Task: estimate the ωB97X-D3(BJ) result for the transition state of the gas-phase protolysis WCl5 + HBr → WBrCl4 + HCl (doublet path).
Answer: forming H–Cl bond length 1.63 angstrom and Mayer bond index for the forming H-Cl bond 0.38

Task: estimate the harmonic transition-state theory on RPBE//rev-vdW-DF2 result for CO dissociation (CO* → C* + O*) on Mo(110) with atomic fluorine preadsorbed at 10.7 nm⁻² (cell cross-section 1.12 nm^2) (remark: the layer has a lower arrangement that the search missed; any barrier to entering the layer is left out).
Answer: log10 γ (reaction probability per gas-phase collision with the surface, no blocking by the layer, 300 °C) -8.7

Q: What does HSE06 on r²SCAN+rVV10 geometries give for lutetium-doped TiO2 anatase with interstitial hydrogen (1 Lu in place of Ti and 1 H_int in 16 formula units) (lowest in energy of the arrangements tried, cell shape and volume relaxed) (remark: the same calculation in r2SCAN+rVV10 missed its lab check; the rutile cell can't hold a distortion that may lower it; these methods wrongly put other TiO2 phases below rutile)?
A: The ΔE vs. rutile is -79.8 meV per formula unit.

Q: What does PBEsol ΔSCF on r²SCAN+rVV10 geometries give for a surface O atom (bonded to H, and to Hf of the adsorbate; 0.2 Å below the adsorbate-free surface's top heavy atom) beside reacted Hf(NMe2)4 (turned into C8H26HfN4O (with H2O from the slab, on Ge and O)) on Ge(100)-(2×1):H,OH with one of each on every dimer and all OH along the same edge of the row (at a coverage of 0.78/nm²) (remark: its lab check passed, but had no case like this; other products may be lower)?
A: The O 1s core ionization energy (relative to the vacuum level of the surface with no adsorbate, calibrated using one experimental peak) is 534.78 eV.